DFT results

Formula & Space group & Theory & Bulk modulus B [GPa] \\
\hline
monoclinic Nb2Ru7 & C2/m & PET-OMat-S (machine-learned potential) & 258 \\
La6InSn2 & P-62m & PBEsol & 48 \\